Crystal & Space group & Case & Functional & Remark & Result & experiment \\
\hline
NH$_4$I & Imm2 & in the NH$_4$At lattice & HSE06+BSE & doubtful: the result may have an error that comes from the set-up or the analysis & lowest dipole-allowed exciton energy 7.141 eV; n(589 nm) with excitonic effects 1.617 & unstrained NH4I (phase not stated): refractive index 1.7031 (at 589 nm, cubic) \\
antimony(III) fluoride (SbF$_3$) & Ama2 & at 1 gigapascals & G0W0+BSE & doubtful: the step to a band edge, which was taken from another method's bands, may not hold here & lowest dipole-allowed exciton energy 5.996 eV & - \\
B3 beryllium sulphide & - & -1% [001] uniaxial strain & HSE06+BSE & - & lowest dipole-allowed exciton energy 6.351 eV; n(589 nm) with excitonic effects 2.502 & - \\
M'-yttrium orthotantalate & P2/c & - & HSE06+BSE & doubtful: the result may have an error that comes from the set-up or the analysis & lowest dipole-allowed exciton energy 5.450 eV & - \\
pyrite-type zinc dioxide & - & ε$_{biax}$ = +0.5% in the (110) plane & G0W0+BSE & doubtful: the k-points may have missed a band edge, or a crossing of bands & lowest dipole-allowed exciton energy 4.524 eV & - \\
SnGe3O6 & R3 & - & HSE06+BSE & - & lowest dipole-allowed exciton energy 3.868 eV; n(589 nm) with excitonic effects 2.260 & - \\
gurimite (barium orthovanadate) & - & -0.75% [1-100] uniaxial strain & HSE06+BSE & doubtful: the result may have an error that comes from the set-up or the analysis & lowest dipole-allowed exciton energy 4.030 eV & - \\
fluorite-type strontium dichloride & - & +2.4% (111) biaxial strain, out-of-plane dimension fixed & G0W0+BSE & - & lowest dipole-allowed exciton energy 7.064 eV; n(589 nm) with excitonic effects 1.767 & unstrained SrCl2 (Fm-3m): refractive index 1.65 (at 589 nm) \\